{"formula": "monoclinic Zr5N2", "sg": "C2/c", "case": "(301) slab", "xc": "r2SCAN meta-GGA", "E_vac − E_F [eV]": 3.02}
{"formula": "tetragonal Na4UO5", "sg": "I4/m", "xc": "r2SCAN+rVV10", "mean atomic volume [Å³ per atom]": 12.7}
{"formula": "Rb5AsS4Br2", "sg": "Amm2", "xc": "HSE06 hybrid DFT", "calculated bandgap energy [eV]": 3.44}
{"formula": "tsumoite (BiTe)", "xc": "r2SCAN+D4", "shear modulus G [GPa]": 18, "Young's modulus [GPa]": 44}
{"formula": "LiSi2N3", "sg": "Cmc21", "xc": "r2SCAN meta-GGA", "calculated Kane energy at the minimum direct band gap [eV]": 0.86}
{"formula": "triclinic NbSeSCl2", "sg": "P-1", "xc": "r2SCAN+rVV10", "formation enthalpy [eV per atom]": -1.22}
{"formula": "tetragonal Y2Cu2Sn", "sg": "P4/mbm", "xc": "r2SCAN meta-GGA", "ρ_calc [g/cc]": 6.71, "E_compound − E_competing phases [meV/atom]": 55, "cohesion energy [eV per atom]": 4.35, "electronic density of states at the Fermi level N(E_F) [per eV per atom]": 0.54}
{"formula": "hexagonal LuScO3", "sg": "P63cm", "xc": "r2SCAN meta-GGA", "maximum directional lattice thermal conductivity at 300 K from the Boltzmann transport equation with r2SCAN [W/m-K]": 9.25}
{"formula": "monoclinic YTeSe", "sg": "C2/m", "xc": "r2SCAN+rVV10", "formation enthalpy [eV per atom]": -1.63}
{"formula": "orthorhombic Gd3Si2O8Br", "sg": "Ima2", "xc": "HSE06 hybrid DFT", "calculated minimum vertical gap between the valence and conduction bands [eV]": 5.66}
{"formula": "tetragonal ordered Sn0.5Ge0.5O2", "sg": "I-4", "xc": "r2SCAN+rVV10", "mean atomic volume [Å³ per atom]": 18.1}
{"formula": "hexagonal Ta5Al3C", "sg": "P63/mcm", "xc": "r2SCAN meta-GGA", "ρ_calc [g/cc]": 11.95, "E_compound − E_competing phases [meV/atom]": 42, "cohesion energy [eV per atom]": 6.87, "electronic density of states at the Fermi level N(E_F) [per eV per atom]": 0.30}
{"formula": "orthorhombic Y6Co2In", "sg": "Immm", "xc": "r2SCAN meta-GGA", "maximum local moment m_max [μB]": 1.23, "μ_0M [T]": 0.02, "spin polarization ratio at the Fermi energy (absolute value) [%]": 0.00, "energy of the lowest non-ferromagnetic order relative to the ferromagnetic state [meV per magnetic atom]": 5}
{"formula": "orthorhombic ZnGaAlO4", "sg": "Imma", "xc": "r2SCAN meta-GGA", "net magnetic moment μ [μB per atom]": 0.00}
{"formula": "monoclinic Al2TeS2", "sg": "Cc", "case": "(010) slab", "xc": "r2SCAN meta-GGA", "surface energy σ [J m-2]": 0.37}
{"formula": "rock-salt CdS", "sg": "Fm-3m", "case": "temperature: 600, bands: hse06, doping: 21", "xc": "Boltzmann transport at a constant relaxation time (r2SCAN's bands fitted to HSE06's, with spin-orbit coupling)", "maximum p-type power factor at 600 K (τ = 10 fs) [μW/(cm K²)]": 227.7, "best-axis power factor S²σ at optimal hole doping at 600 K for a relaxation time of 10 fs [μW/(cm K²)]": 227.7, "best-to-worst-axis S²σ ratio at 600 K, at the hole concentration that maximizes the best-axis S²σ": 1.0}